ωB97X-D3(BJ) run on gaseous VH(vinyl)3, name: hydridotrivinylvanadium finished: largest ∠C–V–H = 120 degrees